Simulation summary

r2SCAN+U and HSE06 gives monoclinic Bi$_{6}$CoO$_{8}$(SO$_{4}$)$_{2}$ (C2) a C$_{46}$ of -2.6 GPa.
DFT (r2SCAN) predicts that Ca3ZnAl4O10 (Pca21) has a C$_{11}$ of 213 GPa, a C$_{12}$ of 57.1 GPa, a C$_{13}$ of 66.1 GPa, a C$_{22}$ of 189 GPa, a C$_{23}$ of 62.0 GPa and a C$_{33}$ of 174 GPa.
r2SCAN+rVV10 and r2SCAN predicts that orthorhombic MoO$_{2}$Cl$_{2}$·H$_{2}$O (Pmn2$_{1}$) has a C$_{11}$ of 31.4 GPa, a C$_{12}$ of 16.5 GPa, a C$_{13}$ of 12.5 GPa, a C$_{22}$ of 85.3 GPa, a C$_{23}$ of 15.9 GPa and a C$_{33}$ of 36.7 GPa.
DFT (r2SCAN) gives monoclinic BiTeO$_{4}$ (C2) a C$_{46}$ of 4.1 GPa.
DFT (r2SCAN) gives orthorhombic Na$_{2}$Zn$_{2}$Si$_{2}$O$_{7}$ (Ama2) a C$_{11}$ of 175 GPa, a C$_{12}$ of 33.6 GPa, a C$_{13}$ of 37.1 GPa, a C$_{22}$ of 97.6 GPa, a C$_{23}$ of 42.6 GPa and a C$_{33}$ of 155 GPa.
DFT (r2SCAN) gives orthorhombic Ba$_{3}$B$_{2}$N$_{4}$ (P2$_{1}$2$_{1}$2$_{1}$) a C$_{11}$ of 81.6 GPa, a C$_{12}$ of 43.8 GPa, a C$_{13}$ of 46.8 GPa, a C$_{22}$ of 95.9 GPa, a C$_{23}$ of 43.4 GPa and a C$_{33}$ of 90.4 GPa.
DFT (r2SCAN) predicts that monoclinic Sr$_{2}$Ga$_{2}$SiO$_{7}$ (P2$_{1}$) has a C$_{44}$ of 61.2 GPa, a C$_{55}$ of 40.4 GPa, a C$_{66}$ of 39.4 GPa, a C$_{15}$ of -0.1 GPa, a C$_{25}$ of 3.2 GPa and a C$_{35}$ of -2.6 GPa.
r2SCAN+rVV10 and r2SCAN gives monoclinic MgCdTe$_{2}$ (Pm) a C$_{46}$ of -2.3 GPa.
DFT (r2SCAN) predicts that tetragonal SrBi$_{2}$O$_{4}$ (I4$_{1}$) has a C$_{16}$ of -6.0 GPa.
r2SCAN and PBEsol+U predicts that orthorhombic Sr$_{2}$MnZrS$_{5}$ (Cmc2$_{1}$) has a C$_{44}$ of 26.8 GPa, a C$_{55}$ of 29.1 GPa and a C$_{66}$ of 31.3 GPa.
DFT (r2SCAN) gives LaMg2TaN4 (Pmn21) a C$_{44}$ of 41.8 GPa, a C$_{55}$ of 63.5 GPa and a C$_{66}$ of 55.9 GPa.
r2SCAN+U and HSE06 gives La3FeO6 (Cmc21) a C$_{44}$ of 44.4 GPa, a C$_{55}$ of 39.5 GPa and a C$_{66}$ of 36.1 GPa.
r2SCAN+rVV10 and r2SCAN predicts that monoclinic GaAlTe$_{3}$ (Cc) has a C$_{44}$ of 16.8 GPa, a C$_{55}$ of 17.6 GPa, a C$_{66}$ of 22.1 GPa, a C$_{15}$ of 7.2 GPa, a C$_{25}$ of -6.7 GPa and a C$_{35}$ of -1.1 GPa.
DFT (r2SCAN) gives trigonal Pb$_{3}$Zr$_{2}$TiO$_{9}$ (P3m1) a C$_{11}$ of 233 GPa, a C$_{12}$ of 114 GPa, a C$_{13}$ of 73.2 GPa, a C$_{33}$ of 198 GPa, a C$_{44}$ of 18.1 GPa and a C$_{14}$ of 14.4 GPa.
r2SCAN+rVV10 and r2SCAN predicts that K2Hg3Ge2S8 (C2) has a C$_{11}$ of 43.6 GPa, a C$_{12}$ of 20.0 GPa, a C$_{13}$ of 18.0 GPa, a C$_{22}$ of 30.4 GPa, a C$_{23}$ of 16.1 GPa and a C$_{33}$ of 53.2 GPa.
DFT (r2SCAN) gives KLiSi2O5 (P21) a C$_{46}$ of 2.6 GPa.